Relaxed structures from a DFT study of the gas-phase protolysis Ru(C2H5)Cp(CO)2 + HBr → RuCpBr(CO)2 + C2H6

They can include metastable forms and fragments. Learned potentials proposed many of the starting structures.

A free molecule (1 Br, 7 C, 5 H, 2 O and 1 Ru atoms, singlet), relaxed in ωB97X-D3(BJ):
16
pbc="F F F"
Ru 0.536 -0.009 -0.471
Br 1.22 -1.903 -1.946
C -0.292 0.537 1.492
H 0.235 1.165 2.21
C -1.176 0.997 0.475
H -1.44 2.036 0.281
C -1.677 -0.152 -0.235
H -2.383 -0.145 -1.063
C -1.097 -1.306 0.362
H -1.224 -2.329 0.011
C -0.239 -0.9 1.421
H 0.335 -1.56 2.07
C 2.357 0.235 -0.037
O 3.448 0.376 0.265
C 0.676 1.13 -1.968
O 0.721 1.829 -2.868
